Crystal & Space group & System & Theory & Remark & Result \\
\hline
a free-standing (112) film of 8 cation layers cut from tetragonal (P42/nmc) ZrO2 & - & indexed on a 3.6 × 3.6 × 5.2 Å cell, with 3 NH3 taken up on each face per 37 Å² cell & r²SCAN on r²SCAN+rVV10 geometries & not checked against measurements; the bare film is only metastable; it may have no barrier to the lower form; only metastable & reaction energy per NH₃ taken up by the bare film (negative if exothermic) -0.982 eV \\
Mg_i in amorphous Y₂O₃ & - & charge q = +2, average of all cells & HSE06 on r²SCAN geometries & not checked against measurements; a learned potential made the glass & barrier to diffuse 10 Å from its lowest-energy site 3.40 eV \\
CHCNH₂ adsorbed on Al/Cu-terminated θ-CuAl₂(101) & - & - & rev-vdW-DF2 & - & nearest surface Al distance from adsorbate C 1.97 Å; nearest surface Cu distance from adsorbate C 2.14 Å; d(C–H) in the adsorbate 1.10 Å; C–C bond distance in the adsorbate 1.40 Å; d(C–N) in the adsorbate 1.35 Å; d(N–H) in the adsorbate 1.02 Å \\
α-In₂Se₃-type GaInSe₃ monolayer ordered Se-Ga-Se-In-Se upward & - & polar start, lower cation fourfold and upper cation sixfold coordinated, relaxed & r²SCAN+rVV10 & not checked against measurements & distance between the top and bottom atomic planes 6.47 Å; z of the middle anion minus the mean metal z 0.300 Å; out-of-plane 2D polarization (positive upward) -12.43 pC/m; electrostatic potential offset of the upper vacuum from the lower vacuum -1.404 V \\
AlN in the flat-layer P6_3/mmc-type hexagonal structure (planarity imposed), with Mg on 16.7% and Ti on 16.7% of cation sites & - & in-plane lattice fixed to that of wurtzite (0001) at +2% biaxial strain, one Al₃₂Mg₈Ti₈N₄₈ special quasirandom structure & DFT (PBEsol) & not checked against measurements & cell parameter a 3.257 Å; unit-cell dimension along the c axis 4.315 Å \\
wurtzite GaN with Be on 12.5% of the cation sites and Ge on 12.5% of the cation sites & - & stress-free, one quasi-random Ga36Be6Ge6N48 cell, lowest unconstrained path found for polarization reversal in 48 formula units & DFT (PBEsol) & not checked against measurements & barrier height for polarization switching 95.6 meV per formula unit \\
zinc-blende InP & F-43m & P on In's site next to P on In's site, charge -2, C1 symmetry, local vibrational mode: the highest of 10 found about its light atoms, shared by the defect's P and P & PBEsol at r²SCAN's lattice & further local modes may be missing & harmonic frequency calculated in the 64-atom host supercell with one k-point 480 cm⁻¹ \\
amorphous HfO2 on amorphous InGaZn4O7 & - & Hf atom (bonded to 6 O at 2.01 to 2.24 Å; 2.5 Å from the defect's centre; 4.3 Å into the amorphous HfO2 from the interface) at an O vacancy (charge +2; 3.1 Å into the amorphous HfO2 from the interface) in a stack & hybrid DFT (HSE06) & one small model of the interface; includes a wider rearrangement of the stack & IAO atomic charge of hafnium in the electronic ground state 1.52 e \\
HfZrO₄ & Pc, No. 7 & defect pair of Al at the Zr position and Sc at the Hf position, polar orthorhombic phase, Hf and Zr in alternate (001) planes, charge -1, spin 1/2, about C1 symmetry, nucleus: O with 2 Zr at 2.01 to 2.26 Å and 1 Hf at 2.13 Å, 2.63 Å from the atom with the most spin & r²SCAN on HSE06 geometries & this charge is never the stable one; in a test radical the isotropic part was over 25% off the all-electron value & ¹⁷O Fermi contact term -15.5 MHz; ¹⁷O anisotropic HFCC A_aniso (A∥ = A_iso + 2A_aniso) -12.8 MHz \\
corundum-type Ga₂O₃ & - & S at the O position, uncharged defects, mean over crystal directions & PBEsol (partly with r²SCAN force constants) + T-matrix and Boltzmann transport & the same calculation in r2SCAN missed its lab check & defect concentration for a 10% reduction in lattice thermal conductivity at room temperature 1e+20 cm^-3 \\
amorphous InGaZnO₄ quenched at 3 K/ps & - & O atom (bonded to 3 In and 1 Ga; 2.52 Å from the defect) at an O vacancy with one H 2.1 Å away (charge -1; as H on metal; the missing O was bonded to 2 In, 1 Ga and 1 Zn; the metals nearest to the vacant site are In at 1.3 Å, In at 2.1 Å, Ga at 2.3 Å, Zn at 2.7 Å and Ga at 3.4 Å) & DFT (r2SCAN) & not checked against measurements; a learned potential made the glass; metals trap two of the electrons, and in HSE06 such forms are almost never as stable as charge +1; without the cell's charged background, about 0.2 eV higher per unit of positive charge; with the core hole its sign may differ & O 1s XPS binding energy shift (initial-state approximation) referenced to the mean of all O sites in the defect-free film 0.71 eV; initial-state O 1s core-level binding energy shift relative to the same atom in the defect-free structure 0.30 eV \\
the reaction Ir(CH2CHCH)* → Ir* + CH2CHCH* on Al/Ir-terminated IrAl(110) precovered with 5.9 Al(CH3) per nm² & - & 1.02 nm² cell & rev-vdW-DF2 & the saddle is mainly another motion than the bond's breaking & transition-state Ir–C bond length for the bond being broken 4.22 Å; absolute value of the transition-state imaginary frequency, frozen slab 17 cm⁻¹; Bader charge on the adsorbate in the transition state (net) -2.68 e; zero-point vibrational energy correction to the forward reaction barrier -0.06 eV \\
amorphous oxide of Ga and Zn in the atomic ratio 1:5 & - & Zn atom (neighbours O at 1.97, 2.00 and 2.04 Å; H at 1.67 Å; nearest metal Zn at 2.83 Å; 1.67 Å from the defect) at an O vacancy holding one H (charge 0; as H on metal; the missing O was bonded to 1 Ga and 2 Zn; nearest metals Ga at 1.8 Å, Zn at 1.9 Å, Zn at 1.9 Å, Zn at 3.2 Å and Zn at 3.3 Å) & DFT (r2SCAN) & not checked against measurements; a learned potential made the glass; it may ionize in a larger cell; the isotropic part lacks core polarization; this form is never the stable one in HSE06 & isotropic part of the ⁶⁷Zn hyperfine interaction -12.3 MHz; principal ⁶⁷Zn hyperfine coupling constant of smallest magnitude -8.7 MHz; principal value of A(⁶⁷Zn) with the second-largest magnitude -13.4 MHz; ⁶⁷Zn hyperfine principal value (largest in magnitude) -14.9 MHz \\
the transition state for diffusion of B into the Al-terminated NiAl(100) surface & - & 1.5 B atoms/nm², between its most stable site on the surface and that up to 2.15 Å deep & rev-vdW-DF2 & the saddle leads to a state with a displaced host atom & vertical position of B above the clean surface's outermost atoms -1.48 Å; r(B–nearest Ni) 1.89 Å; r(B–nearest Al) 2.09 Å; net Bader charge of B -1.22 e \\
AlN & - & defect pair of Zn at the Al position and a vacancy on the Al sublattice, charge 0, spin 1, about Cs symmetry, nucleus: Al with 4 N at 1.84 to 1.89 Å, 1.89 Å from the atom with the most spin, mean of 2 alike & DD-PBE0 on HSE06 geometries & the ground state is unsure; may be spin-contaminated; the isotropic part lacks core polarization & ²⁷Al Fermi contact coupling A_iso -14.1 MHz; ²⁷Al anisotropic hyperfine constant b (A∥ = a + 2b) 0.62 MHz \\
zincblende ZnS & F4̄3m, No. 216 & Ag at the Zn position & DFT (r2SCAN) & - & Bader charge of the Ag atom in charge state -1 0.38 e \\